Computed values

With r2SCAN meta-GGA, we obtain for Nb at the Ta position in TaFeRhZn (space group F-43m) (1 in 8) a lattice constant a of 6.021 Å, a mean distance from the doped site to its 8 nearest neighbours of 2.610 Å and a change in volume per atom of 0.029 %.
With HSE06 hybrid DFT, we obtain for the (010) surface plane of ordered Ga<sub>0.6</sub>Al<sub>0.4</sub>P<sub>0.8</sub>Sb<sub>0.2</sub> (space group Cm) (3.9 Å film) a mean distance to the nearest neighbour of 2.321 Å, a distance between the film's outermost nuclei of 3.328 Å and a shortest distance between two atoms of 2.284 Å.
Calculations on NbMoWPt<sub>2</sub>Si<sub>6</sub> (space group Cm) with GGA-PBEsol yield a calculated band gap of 0.0 eV.
With r2SCAN+D3(BJ), we obtain for the (100) surface plane of CdVO<sub>3</sub> (space group Pnma) (7.1 Å film) a largest spin moment on one atom of 0.779 μB.